LDA predicts that an isolated sheet of ReMoS4 (-1.5% in-plane biaxial strain) has a nearest-neighbor distance averaged over all atoms of 2.363 angstrom, a separation of the outermost nuclei along the surface normal of 3.332 angstrom, a minimum first-shell distance around Re of 2.351 angstrom and a longest center-to-vertex distance in the Re coordination polyhedron of 2.375 angstrom.